compound, space group, case, functional, remark, result, experiment
B2 FeAl, -, "neutral Fe vacancy defect, 32-atom simulation cell, Fe-rich chemical potentials", PET-OMat-S (machine-learned potential), -, defect formation energy 0.8 eV, -
ordered InTe0.25Se0.5S0.25, P3m1, -, PBE+D3(BJ), -, lattice constant a 4.070 Å; lattice constant c 16.78 Å, -
VN, P63/mmc, -, DFT-LDA, -, density of states within about 0.2 eV of the Fermi level 0.504 states/eV per atom; mean Fermi velocity 2.692 10⁵ m/s, -
GeSSe, P3m1, "sheet, 4 layers", PBEsol0, "doubtful: the step to a band edge, which was taken from another method's bands, may not hold here", calculated smallest direct gap 1.309 eV, -
MgTiAgTl, F-43m, -, RPBE, -, density of states at the Fermi level 0.703 states/eV per atom, -
Cd3STe2, Cm, -, DFT-LDA, -, volume 30 Å³ per atom, -
ordered Ta0.5Nb0.5C, -, "(110) surface slab, ≈11-Å-thick layer, film plane {100} in the underlying cubic frame", GGA-PBEsol, -, calculated band gap 0.0 eV, -
Ba2TiRuO6, P4/mmm, -, DFT-LDA, -, volume 12 Å³ per atom, -
YAgSe2, P3m1, "(11-20) surface, 8.3 Å film", DFT-LDA, -, ionization potential 5.4 eV, -
WSTe, -, sheet, HSE06@PBE, doubtful, electron affinity 2.8 eV, -
BiSbTe3, Pmc21, "neutral Bi vacancy defect (site 2 of 2), supercell of 40 atoms", PBE+D3(BJ), -, mean outward shift of the defect site's first shell of neighbours -0.259 Å; largest shift of a host atom 1.388 Å, -
AgAu3As4O12, C2, -, r2SCAN+D3(BJ)-ATM, doubtful: it includes the strain energy of another functional's geometry, energy of formation -0.7 eV per atom, -
B2S2Te, -, isolated sheet, GGA-PBE, -, work function 3.6 eV, -
AgAl, R-3m, "(11-20) slab, slab thickness = 10.4 Å", GGA-PBE, -, density of states within about 0.2 eV of the Fermi level 0.386 states/eV per atom, -
beta-NaS, -, -, GGA-PBEsol, -, calculated smallest direct gap 1.176 eV, -
WTi3N4, P-3m1, "neutral N vacancy defect (next to 6 Ti), supercell of 32 atoms", GGA-PBE, -, density of states within about 0.4 eV of the Fermi level 0.458 states/eV per atom, -
Heusler VCo2Al, -, "(110) slab, slab thickness = 6.0 Å", GGA-PBEsol, -, mean distance to the nearest neighbour 2.385 Å; distance between the film's outermost nuclei 4.352 Å; shortest distance between two atoms 2.338 Å, -
PtAs2, P-3m1, "neutral As on the Pt site, 27-atom simulation cell, As-rich chemical potentials", PET-MAD-S 1.6 (machine-learned potential), doubtful: it includes the strain energy of another functional's geometry, defect formation energy 0.5 eV, -
TiWNi4, C2/m, "(100) slab, slab thickness = 3.9 Å", revPBE, -, work function 4.3 eV, -
CdSiP2, R3m, -, GGA-PBEsol, -, volume 22 Å³ per atom, -
TaSnS2Se2, Pm, "isolated sheet, 2L", GGA-PBEsol, -, density of states within about 0.2 eV of the Fermi level 0.399 states/eV per atom, -
Ga3Al5Sb8, Cm, -, r²SCAN, -, volume 29 Å³ per atom, -
BaFe2S3, Cmcm, "(110) surface, 6.8 Å film", r²SCAN, doubtful: it includes the strain energy of another functional's geometry, surface energy 0.4 J/m², -
α-SnO, -, -, PBE+D3(BJ), -, energy of formation -1.3 eV per atom, "formation enthalpy -286.2 kJ/mol, or -1.483 eV/atom (298 K)"